DFT results

| Crystal | Space group | Case | Functional | Remark | Isotropic ¹¹⁵In hyperfine coupling a [MHz] | Axial ¹¹⁵In hyperfine coupling b (A∥ = a + 2b) [MHz] |
|---|---|---|---|---|---|---|
| bixbyite indium sesquioxide | Ia-3 | Va_In–W_In pair, charge +1, spin 1/2, on the In site with 6 O at a mean 2.18 Å and the In site with 6 O at a mean 2.19 Å, about C1 symmetry, nucleus: In with 6 O at 2.11 to 2.22 Å, 2.16 Å from the atom with the most spin | DD-PBE0 on HSE06 geometries | this charge is never the stable one; the isotropic part lacks core polarization | -123 | -1.97 |